## Mo2SrSi2C (#123)
BLYP results
formation energy: -0.26 eV/atom

## Rb2K2SSe (#99)
HSE06 results
formation energy: -1.03 eV/atom

## PdTa (#129)
MS-PBEl results
formation energy: -0.39 eV/atom

## LiCuGa2Se2S2 (C2)
HSE06 results
formation energy: -0.88 eV/atom

## Nb2Si (#189)
LDA results
remark: doubtful: it includes the strain energy of another functional's geometry
formation energy: -0.52 eV/atom

## ReSTe (#216)
r2SCAN results
formation energy: -0.46 eV/atom

## ZnHg2Cd3S6 (#156)
MS0 results
formation energy: -0.49 eV/atom

## CuMo (#38)
LAK results
remark: doubtful: it includes the strain energy of another functional's geometry
formation energy: 0.34 eV/atom

## RhAlH6 (#166)
PBEsol+SOC results
remark: doubtful: it includes the strain energy of another functional's geometry
formation energy: 0.17 eV/atom

## MgSi2 (R-3m)
LDA results
formation energy: 0.00 eV/atom

## MoTi3C2N2 (#99)
r2SCAN results
formation energy: -1.24 eV/atom

## Al4Ni3Pt (#65)
LAK results
formation energy: -0.70 eV/atom